DFT results

1. Sc2MnNbO7 (Cm): vdW-DF-cx (remark: doubtful) electron effective mass 5.76 electron masses
2. AgYSe₂ (P3̄m1, #164): GGA-PBEsol electron effective mass 0.42 electron masses
3. WMo₃O₁₂ (Pm, #6): r²SCAN electron effective mass 0.44 electron masses
4. AlAg₂BTe₃Se (P1, #1): DFT-LDA electron effective mass 0.12 electron masses
5. CaHgC₄N₄S₄ (I4̄, #82): r²SCAN electron effective mass 1.75 electron masses
6. Ca4SbCl5 (Immm): BLYP (remark: doubtful) electron effective mass 0.52 electron masses
7. Sr₆AsP₃ (Cm, #8): TASK electron effective mass 0.43 electron masses
8. titanium orthosilicate (P6₃mc, #186): SCAN electron effective mass 2.90 electron masses
9. Be₂Sn₂P₃Bi (C2, #5): LAK electron effective mass 0.49 electron masses
10. Nb₂Mg₃O₈ (C2/m, #12): MVS (remark: doubtful) electron effective mass 2.57 electron masses
11. AuRbSeS (Pmc2₁, #26): mTASK electron effective mass 0.77 electron masses
12. CuAsO4 (I-4): LAK electron effective mass 3.09 electron masses